DFT results

the tetragonal Mo-Pt-Ni compound MoPtNi2(1 0 0) surface (I-4m2) (slab thickness = 7.3 Å) was studied in r²SCAN+rVV10, where its surface formation energy equals 3.09 J/m².
the WC-type ZrSe(11-20) surface (P-6m2) (slab thickness = 5.3 Å) was studied in DFT (PBEsol), where its surface formation energy equals 1.49 J/m².
The (110) surface of vacancy-ordered double perovskite Rb2PdBr6 (Fm-3m) (7.3 Å film) was studied in DFT (PBEsol), where its surface formation energy equals 0.11 J/m².
the α-PbCl2-type MnF2(0 0 1) surface (slab thickness = 3.4 Å) was studied in DFT (PBEsol) (remark: not the ground state), where its surface formation energy equals 0.08 J/m².